Calculated properties

anatase TiO2:Ga,H (1 Ga replacing Ti, 1 interstitial H, 16-formula-unit cell), lowest arrangement found, stress-free, space group P1, the ideal anatase cell's axes a ≤ b, single domain at 0 K and fixed strain by DFT-PBEsol (remark: the same calculation in r2SCAN+rVV10 missed its lab check) => dielectric constant along b between fields of ±1 MV/cm 58.7, induced polarisation along the b axis at 1 MV/cm, in the stiffer sense 5.07 μC/cm², dielectric energy density at 1 MV/cm applied in the less easily polarised sense of the b axis 2.51 J/cm³, electric-field-induced polarisation under 1 MV/cm in the more polarisable sense of the b axis 5.16 μC/cm², energy-storage density W at E = 1 MV/cm (E ∥ b, softer polarity) 2.57 J/cm³
perovskite SrTiO3 with 1 Bi for Sr and 1 Li for Sr in 8 formula units, lowest arrangement found, stress-free, space group Pmm2, pseudocubic axes a ≤ b ≤ c, single domain at 0 K and fixed strain by DFT (LDA) (remark: the same calculation in r2SCAN+rVV10 missed its lab check; the cell is polar, so this may be a frozen ferroelectric's response; its symmetry isn't settled; omits the quantum motion that keeps real SrTiO3 non-polar) => dielectric constant along b between fields of ±1 MV/cm 115, field-induced polarization along b at 1 MV/cm 10.12 μC/cm², volumetric capacitive energy density at 1 MV cm⁻¹ along b 5.12 J/cm³
rutile TiO2 with 2 Gd for Ti and 1 O vacancy in 8 formula units, lowest arrangement found, stress-free, space group C2, the ideal rutile cell's axes a ≤ b, single domain at 0 K and fixed strain by r2SCAN+rVV10 with PBEsol's Born charges and ε∞ (remark: this method missed its lab check; undoped rutile TiO2 comes out much too soft) => c-axis large-signal dielectric constant κ for a ±1 MV/cm field swing 52.7, P_ind along c (E = 1 MV/cm) 4.57 μC/cm², c-axis energy storage density (ESD) at 1 MV/cm 2.29 J/cm³
perovskite superlattice with SrTiO3 and CaHfO3 layered parallel to the (111) plane, 3 and 1 cation planes in turn, stress-free, space group R3, pseudocubic axes a ≤ b ≤ c, single domain at 0 K and fixed strain by r2SCAN+rVV10 with PBEsol's Born charges and ε∞ (remark: this method missed its lab check; the cell is polar, so this may be a frozen ferroelectric's response; omits the quantum motion that keeps real SrTiO3 non-polar) => out-of-plane dielectric constant between fields of ±1 MV/cm 72.3, polarization induced by 1 MV/cm (normal to the layers, in the stiffer sense) 5.35 μC/cm², energy density stored at 1 MV/cm (normal to the layers, in the stiffer sense) 2.58 J/cm³, polarization induced by 1 MV/cm (normal to the layers, in the softer sense) 7.28 μC/cm², energy density stored at 1 MV/cm (normal to the layers, in the softer sense) 3.87 J/cm³
TiO2 (rutile phase, 8-f.u. supercell, 1 Ti replaced with Sn), (110) film at 0% biaxial strain, space group C2/m, the ideal rutile cell's axes a ≤ b, single domain at 0 K and fixed strain by DFT (LDA) (remark: the same calculation in r2SCAN+rVV10 missed its lab check; undoped rutile TiO2 comes out much too soft) => effective out-of-plane k value over ±1 MV/cm 152, field-induced polarization perpendicular to the film at 1 MV/cm 13.36 μC/cm², out-of-plane energy storage density at 1 MV/cm 6.02 J/cm³
anatase TiO2 with 2 In for Ti and 2 Cl for O in 8 formula units, lowest arrangement found, stress-free, space group Cm, the ideal anatase cell's axes a ≤ b, single domain at 0 K and fixed strain by DFT (LDA) (remark: the same calculation in r2SCAN+rVV10 missed its lab check; the anatase cell is probably only metastable) => effective dielectric constant along the a axis over a ±1 MV/cm field range 20.1, induced polarization along the a axis at E = 1 MV/cm 1.69 μC/cm², energy storage density at 1 MV/cm along the a axis 0.84 J/cm³
Sr5Ti4O13 (Ruddlesden-Popper), (001) film clamped to the lattice of SrRuO3, space group C2/c, the ideal Ruddlesden-Popper cell's axes a ≤ b, single domain at 0 K and fixed strain by DFT (LDA) (remark: the same calculation in r2SCAN+rVV10 missed its lab check; functionals disagree on whether it's polar) => effective out-of-plane k value over ±1 MV/cm 42.5, field-induced polarization perpendicular to the film at 1 MV/cm 3.67 μC/cm², out-of-plane energy storage density at 1 MV/cm 1.84 J/cm³
Er-substituted rutile TiO2 (12-f.u. supercell, 2 Er_Ti, 1 oxygen vacancy), lowest arrangement found, stress-free, space group Pm, the ideal rutile cell's axes a ≤ b, single domain at 0 K and fixed strain by DFT-PBEsol (remark: the same calculation in r2SCAN+rVV10 missed its lab check; the rutile cell can't hold a distortion that may lower it; functionals disagree on whether it's polar; the cell is polar, so this may be a frozen ferroelectric's response; its symmetry isn't settled; undoped rutile TiO2 comes out much too soft) => dielectric constant along b between fields of ±1 MV/cm 55.0, induced polarisation along the b axis at 1 MV/cm, in the stiffer sense 4.72 μC/cm², dielectric energy density at 1 MV/cm applied in the less easily polarised sense of the b axis 2.16 J/cm³, electric-field-induced polarisation under 1 MV/cm in the more polarisable sense of the b axis 4.85 μC/cm², energy-storage density W at E = 1 MV/cm (E ∥ b, softer polarity) 2.22 J/cm³
Zr-substituted perovskite BaTiO3 (1 Zr on Ti sites per 8 formula units), stress-free, space group R3m, pseudocubic axes a ≤ b ≤ c, single domain at 0 K and fixed strain by DFT (LDA) (remark: the same calculation in r2SCAN+rVV10 missed its lab check; seems to include a switch that may be irreversible; the cell is polar, so this may be a frozen ferroelectric's response) => c-axis large-signal dielectric constant κ for a ±1 MV/cm field swing 238, field-induced polarization at 1 MV/cm along c (stiffer field polarity) 4.16 μC/cm², energy-storage density W at E = 1 MV/cm (E ∥ c, stiffer polarity) 1.99 J/cm³, ΔPc at 1 MV/cm (E ∥ c, softer sense) 37.79 μC/cm², electrostatic energy density stored under a field of 1 MV/cm applied in the softer sense of the c axis 2.94 J/cm³
perovskite SrTiO3 with 2 Ta for Ti and 1 Sr vacancy in 4 formula units, lowest arrangement found, stress-free, space group C2, pseudocubic axes a ≤ b ≤ c, single domain at 0 K and fixed strain by DFT-PBEsol (remark: the same calculation in r2SCAN+rVV10 missed its lab check; the cell is polar, so this may be a frozen ferroelectric's response; omits the quantum motion that keeps real SrTiO3 non-polar) => effective dielectric constant along the a axis over a ±1 MV/cm field range 184, induced polarization along the a axis at E = 1 MV/cm 16.17 μC/cm², energy storage density at 1 MV/cm along the a axis 5.81 J/cm³
periodic stack of TiO2 and HfO2 (001) layers sharing one rutile lattice, 3 and 1 cation planes in turn, stress-free, space group Imma, the ideal rutile cell's axes a ≤ b, single domain at 0 K and fixed strain by r2SCAN+rVV10 with PBEsol's Born charges and ε∞ (remark: this method missed its lab check; undoped rutile TiO2 comes out much too soft) => out-of-plane dielectric constant between fields of ±1 MV/cm 192, polarization change ΔP⊥ under 1 MV/cm applied normal to the layers 16.94 μC/cm², stored energy density ∫E dP from 0 to 1 MV/cm normal to the layers 7.32 J/cm³
rutile TiO2 with 2 Y for Ti and 1 O vacancy in 8 formula units, lowest arrangement found, (101) film clamped to the lattice of IrO2, space group P1, the ideal rutile cell's axes, single domain at 0 K and fixed strain by DFT (LDA) (remark: the same calculation in r2SCAN+rVV10 missed its lab check; the rutile cell is partly reconstructed; the cell is polar, so this may be a frozen ferroelectric's response; undoped rutile TiO2 comes out much too soft) => effective out-of-plane k value over ±1 MV/cm 44.2, through-thickness polarization induced by a 1 MV/cm field (polarity with the weaker response) 3.81 μC/cm², energy stored per unit volume at a through-thickness field of 1 MV/cm of the stiffer polarity 1.91 J/cm³
rock-salt polymorph of MgO, (111) film at -2% biaxial strain, space group R-3m, pseudocubic axes a ≤ b ≤ c, single domain at 0 K and fixed strain by DFT (LDA) (remark: not checked against measurements; r2SCAN+rVV10 misses the rise in permittivity seen in real (Be,Mg)O films) => effective out-of-plane k value over ±1 MV/cm 8.66, field-induced polarization perpendicular to the film at 1 MV/cm 0.68 μC/cm², out-of-plane energy storage density at 1 MV/cm 0.34 J/cm³
La/Ga co-doped SrTiO3 perovskite (4 La replacing Sr and 4 Ga replacing Ti per 8 f.u.), one quasi-random cell, stress-free, space group P1, pseudocubic axes a ≤ b ≤ c, single domain at 0 K and fixed strain by DFT (LDA) (remark: the same calculation in r2SCAN+rVV10 missed its lab check; the cell is polar, so this may be a frozen ferroelectric's response; omits the quantum motion that keeps real SrTiO3 non-polar) => effective dielectric constant along the a axis over a ±1 MV/cm field range 51.5, a-axis polarisation induced by a field of 1 MV/cm in the less polarisable sense 4.43 μC/cm², energy storage density at 1 MV/cm along the a axis, in the stiffer sense 2.18 J/cm³, induced dipole moment per unit volume along a at 1 MV/cm (softer bias polarity) 4.51 μC/cm², a-axis stored energy density U at 1 MV/cm for the softer polarity 2.23 J/cm³
perovskite polymorph of SrTiO3, (111) film clamped to the lattice of BaSnO3, space group Cc, pseudocubic axes a ≤ b ≤ c, single domain at 0 K and fixed strain by DFT (LDA) (remark: the same calculation in r2SCAN+rVV10 missed its lab check; the cell is polar, so this may be a frozen ferroelectric's response; omits the quantum motion that keeps real SrTiO3 non-polar) => effective out-of-plane k value over ±1 MV/cm 36.1, through-thickness polarization induced by a 1 MV/cm field (polarity with the weaker response) 3.07 μC/cm², energy stored per unit volume at a through-thickness field of 1 MV/cm of the stiffer polarity 1.52 J/cm³
Mg-substituted rutile TiO2 (8-f.u. supercell, 1 Mg_Ti, 1 oxygen vacancy), lowest arrangement found, (101) film clamped to the lattice of IrO2, space group P1, the ideal rutile cell's axes, single domain at 0 K and fixed strain by r2SCAN+rVV10 with PBEsol's Born charges and ε∞ (remark: this method missed its lab check; for one orientation of the dopants; undoped rutile TiO2 comes out much too soft) => effective out-of-plane k value over ±1 MV/cm 77.6, through-thickness polarization induced by a 1 MV/cm field (polarity with the weaker response) 6.69 μC/cm², energy stored per unit volume at a through-thickness field of 1 MV/cm of the stiffer polarity 3.27 J/cm³
Al-substituted rutile TiO2 (24-f.u. supercell, 2 Al_Ti, 1 oxygen vacancy), lowest arrangement found, stress-free, space group Cm, the ideal rutile cell's axes a ≤ b, single domain at 0 K and fixed strain by DFT-PBEsol (remark: the same calculation in r2SCAN+rVV10 missed its lab check; functionals disagree on whether it's polar; seems to include a switch that may be irreversible; the cell is polar, so this may be a frozen ferroelectric's response; undoped rutile TiO2 comes out much too soft) => c-axis large-signal dielectric constant κ for a ±1 MV/cm field swing 272, field-induced polarization at 1 MV/cm along c (stiffer field polarity) 20.04 μC/cm², energy-storage density W at E = 1 MV/cm (E ∥ c, stiffer polarity) 6.42 J/cm³, ΔPc at 1 MV/cm (E ∥ c, softer sense) 27.98 μC/cm², electrostatic energy density stored under a field of 1 MV/cm applied in the softer sense of the c axis 6.45 J/cm³
perovskite polymorph of TbScO3, stress-free, space group Pnma, pseudocubic axes a ≤ b ≤ c, single domain at 0 K and fixed strain by r2SCAN+rVV10 with PBEsol's Born charges and ε∞ (remark: not checked against measurements) => c-axis large-signal dielectric constant κ for a ±1 MV/cm field swing 28.4, P_ind along c (E = 1 MV/cm) 2.42 μC/cm², c-axis energy storage density (ESD) at 1 MV/cm 1.19 J/cm³
Al-substituted rutile TiO2 (8-f.u. supercell, 2 Al_Ti, 1 oxygen vacancy), lowest arrangement found, (101) film at +2% biaxial strain, space group P1, the ideal rutile cell's axes, single domain at 0 K and fixed strain by DFT-PBEsol (remark: the same calculation in r2SCAN+rVV10 missed its lab check; the cell is polar, so this may be a frozen ferroelectric's response; undoped rutile TiO2 comes out much too soft) => effective out-of-plane k value over ±1 MV/cm 71.6, through-thickness polarization induced by a 1 MV/cm field (polarity with the weaker response) 5.96 μC/cm², energy stored per unit volume at a through-thickness field of 1 MV/cm of the stiffer polarity 2.90 J/cm³
rutile-phase TiO2, (110) film at -3% biaxial strain, space group Imma, the ideal rutile cell's axes a ≤ b, single domain at 0 K and fixed strain by DFT-PBEsol (remark: the same calculation in r2SCAN+rVV10 missed its lab check; functionals give different space groups; undoped rutile TiO2 comes out much too soft) => effective out-of-plane k value over ±1 MV/cm 66.3, field-induced polarization perpendicular to the film at 1 MV/cm 5.79 μC/cm², out-of-plane energy storage density at 1 MV/cm 2.92 J/cm³
Al-substituted rutile TiO2 (16-f.u. supercell, 2 Al_Ti, 1 oxygen vacancy), one quasi-random cell, stress-free, space group Cm, the ideal rutile cell's axes a ≤ b, single domain at 0 K and fixed strain by DFT (LDA) (remark: the same calculation in r2SCAN+rVV10 missed its lab check; the cell is polar, so this may be a frozen ferroelectric's response; undoped rutile TiO2 comes out much too soft) => c-axis large-signal dielectric constant κ for a ±1 MV/cm field swing 139, field-induced polarization at 1 MV/cm along c (stiffer field polarity) 11.59 μC/cm², energy-storage density W at E = 1 MV/cm (E ∥ c, stiffer polarity) 5.39 J/cm³, ΔPc at 1 MV/cm (E ∥ c, softer sense) 12.92 μC/cm², electrostatic energy density stored under a field of 1 MV/cm applied in the softer sense of the c axis 6.15 J/cm³
Ruddlesden-Popper Sr4Ti3O10, (001) film at -3% biaxial strain, space group Cmce, the ideal Ruddlesden-Popper cell's axes a ≤ b, single domain at 0 K and fixed strain by DFT-PBEsol (remark: the same calculation in r2SCAN+rVV10 missed its lab check; the Ruddlesden-Popper cell can't hold tilts that may lower it) => effective out-of-plane k value over ±1 MV/cm 66.1, field-induced polarization perpendicular to the film at 1 MV/cm 5.76 μC/cm², out-of-plane energy storage density at 1 MV/cm 2.83 J/cm³
Si-substituted perovskite SrTiO3 (1 Si on Ti sites per 8 formula units), stress-free, space group R-3, pseudocubic axes a ≤ b ≤ c, single domain at 0 K and fixed strain by DFT-PBEsol (remark: the same calculation in r2SCAN+rVV10 missed its lab check; omits the quantum motion that keeps real SrTiO3 non-polar) => c-axis large-signal dielectric constant κ for a ±1 MV/cm field swing 194, P_ind along c (E = 1 MV/cm) 17.11 μC/cm², c-axis energy storage density (ESD) at 1 MV/cm 5.78 J/cm³
8-formula-unit perovskite SrTiO3 cell containing 1 La and 1 Li in place of Sr atoms, lowest arrangement found, stress-free, space group Amm2, pseudocubic axes a ≤ b ≤ c, single domain at 0 K and fixed strain by DFT-PBEsol (remark: the same calculation in r2SCAN+rVV10 missed its lab check; the cell is polar, so this may be a frozen ferroelectric's response; omits the quantum motion that keeps real SrTiO3 non-polar) => effective dielectric constant along the a axis over a ±1 MV/cm field range 137, induced polarization along the a axis at E = 1 MV/cm 12.00 μC/cm², energy storage density at 1 MV/cm along the a axis 5.42 J/cm³
(001)-oriented rock-salt MgO/BeO superlattice, 5 and 1 cation planes in turn, stress-free, space group P21, pseudocubic axes a ≤ b, single domain at 0 K and fixed strain by r2SCAN+rVV10 with PBEsol's Born charges and ε∞ (remark: not checked against measurements; functionals give different space groups; r2SCAN+rVV10 misses the rise in permittivity seen in real (Be,Mg)O films) => out-of-plane dielectric constant between fields of ±1 MV/cm 11.5, polarization change ΔP⊥ under 1 MV/cm applied normal to the layers 0.93 μC/cm², stored energy density ∫E dP from 0 to 1 MV/cm normal to the layers 0.46 J/cm³
perovskite polymorph of NaTaO3, (001) film at -3% biaxial strain, space group Pna21, pseudocubic axes a ≤ b, single domain at 0 K and fixed strain by DFT (LDA) (remark: the same calculation in r2SCAN+rVV10 missed its lab check; seems to include a switch that may be irreversible; the cell is polar, so this may be a frozen ferroelectric's response; the soft mode is very sensitive to the pseudopotentials) => effective out-of-plane k value over ±1 MV/cm 251, through-thickness polarization induced by a 1 MV/cm field (polarity with the weaker response) 9.09 μC/cm², energy stored per unit volume at a through-thickness field of 1 MV/cm of the stiffer polarity 3.79 J/cm³
perovskite polymorph of DyAlO3, stress-free, space group Pnma, pseudocubic axes a ≤ b ≤ c, single domain at 0 K and fixed strain by DFT (LDA) (remark: not checked against measurements) => c-axis large-signal dielectric constant κ for a ±1 MV/cm field swing 16.0, P_ind along c (E = 1 MV/cm) 1.33 μC/cm², c-axis energy storage density (ESD) at 1 MV/cm 0.66 J/cm³
perovskite polymorph of KNbO3, (001) film at -1% biaxial strain, space group Cm, pseudocubic axes a ≤ b, single domain at 0 K and fixed strain by r2SCAN+rVV10 with PBEsol's Born charges and ε∞ (remark: this method missed its lab check; functionals give different space groups; the cell is polar, so this may be a frozen ferroelectric's response) => effective out-of-plane k value over ±1 MV/cm 20.8, through-thickness polarization induced by a 1 MV/cm field (polarity with the weaker response) 1.69 μC/cm², energy stored per unit volume at a through-thickness field of 1 MV/cm of the stiffer polarity 0.82 J/cm³
perovskite SrHfO3 with 2 Sc for Hf and 1 O vacancy in 8 formula units, lowest arrangement found, stress-free, space group Pm, pseudocubic axes a ≤ b ≤ c, single domain at 0 K and fixed strain by r2SCAN+rVV10 with PBEsol's Born charges and ε∞ (remark: not checked against measurements) => effective dielectric constant along the a axis over a ±1 MV/cm field range 26.6, induced polarization along the a axis at E = 1 MV/cm 2.26 μC/cm², energy storage density at 1 MV/cm along the a axis 1.13 J/cm³
perovskite SrHfO3 with 2 Ta for Hf and 1 Sr vacancy in 8 formula units, lowest arrangement found, stress-free, space group P1, pseudocubic axes a ≤ b ≤ c, single domain at 0 K and fixed strain by DFT (LDA) (remark: not checked against measurements; the cell is polar, so this may be a frozen ferroelectric's response) => dielectric constant along b between fields of ±1 MV/cm 35.0, induced polarisation along the b axis at 1 MV/cm, in the stiffer sense 3.00 μC/cm², dielectric energy density at 1 MV/cm applied in the less easily polarised sense of the b axis 1.49 J/cm³, electric-field-induced polarisation under 1 MV/cm in the more polarisable sense of the b axis 3.03 μC/cm², energy-storage density W at E = 1 MV/cm (E ∥ b, softer polarity) 1.52 J/cm³
rutile TiO2 with 2 Al for Ti and 1 O vacancy in 8 formula units, lowest arrangement found, (101) film strained 50% of the way to the lattice of SnO2, space group P1, the ideal rutile cell's axes, single domain at 0 K and fixed strain by DFT (LDA) (remark: the same calculation in r2SCAN+rVV10 missed its lab check; the cell is polar, so this may be a frozen ferroelectric's response; undoped rutile TiO2 comes out much too soft) => effective out-of-plane k value over ±1 MV/cm 64.6, through-thickness polarization induced by a 1 MV/cm field (polarity with the weaker response) 5.53 μC/cm², energy stored per unit volume at a through-thickness field of 1 MV/cm of the stiffer polarity 2.71 J/cm³
Sr2TiO4 (Ruddlesden-Popper), (001) film at +2% biaxial strain, space group Fmm2, the ideal Ruddlesden-Popper cell's axes a ≤ b, single domain at 0 K and fixed strain by DFT-PBEsol (remark: the same calculation in r2SCAN+rVV10 missed its lab check; functionals disagree on whether it's polar; the cell is polar, so this may be a frozen ferroelectric's response) => effective out-of-plane k value over ±1 MV/cm 17.9, field-induced polarization perpendicular to the film at 1 MV/cm 1.50 μC/cm², out-of-plane energy storage density at 1 MV/cm 0.75 J/cm³